wurtzite GaN (P63mc), C on N's site next to Cd on Ga's site by HSE => metastable transition level ε(0/1−) measured from the VBM 0.73 eV, metastable transition level ε(0/1−) measured down from the CBM 2.47 eV
cassiterite (tin(IV) oxide), gallium-nitrogen pair (Ga_{Sn}–N_{O}) by r²SCAN (remark: Ga_Sn–N_O(+3) has rearranged away from the named sites) => transition level ε(3+/1−) measured from the VBM 0.72 eV
BaNdInO4 (10-1) (P21/c), O-terminated, with O and BaInO beneath, from the bulk band edges by r²SCAN (remark: 4f levels left out) => ionization potential (IP) 5.52 eV
Ba4Nb2O9 (P63/m), oxygen interstitial by DD-RSH-CAM (remark: further charges may be stable) => transition level ε(0/2−) measured from the VBM 3.57 eV, transition level ε(0/2−) measured down from the CBM 3.16 eV
Ga2Ge2O7 (P21/c), (001) surface, ending in half a plane of O over O, from the bulk band edges by HSE => ionization potential (IP) 9.91 eV
Sc1.25Ti3.75Ge3 (P63/mcm), random solid solution by r²SCAN => mixing energy per atom (ΔE_mix) 44.5 meV/atom, mixing enthalpy interaction parameter 0.380 eV per shared site, density ρ 5.56 g/cc, V/V_Vegard − 1 -0.3 %
CsNa2BO3 (010) (Pmmn), Na-terminated, with CsBO3 beneath by r²SCAN => specific surface energy 0.52 J/m^2
Ti3O3N2 (Cmcm), interstitial hydrogen atom by HSE => transition level ε(1+/0) measured from the VBM 2.72 eV, transition level ε(1+/0) measured down from the CBM 0.01 eV